crystal & system & functional & remark & net Bader charge of the titanium atom in the ground state [e] & q$_{Bader}$(Ti) with the core hole (hole charge included) [e] \\
\hline
clean (001)-oriented C54 TiSi$_{2}$ surface & surface Ti atom (bonded to H and 8 Si; level with the adsorbate-free surface's top heavy atom) beside intact adsorbed AlEt3, 0.64 nm⁻² coverage & r2SCAN on r2SCAN+rVV10 geometries & the thin slab distorts; the surface is metastable, as it has a lower form & 1.25 & 0.85 \\